DFT results

Within HSE06 on r²SCAN+rVV10 geometries, layered hexagonal (held flat) ZnO with Ca on 8.33% of the cation sites (clamped to the wurtzite phase's (0001) plane at +1% biaxial strain, one quasi-random Zn44Ca4O48 cell) (remark: not checked against measurements) is found to have a highest filled level relative to the wurtzite film's (aligned at the anions) of 0.10 eV and a lowest empty level relative to the wurtzite film's (aligned at the anions) of 0.41 eV.
Within HSE06 on r²SCAN+rVV10 geometries, Zn-Ti co-doped h-BN-like AlN (16.7% Zn, 16.7% Ti of cation sites), constrained to be planar (epitaxial constraint: wurtzite-phase (0001), biaxial strain +2%, single quasirandom configuration, Al32Zn8Ti8N48) (remark: not checked against measurements) is found to have a highest filled level relative to the wurtzite film's (aligned at the anions) of 0.83 eV and a lowest empty level relative to the wurtzite film's (aligned at the anions) of -0.42 eV.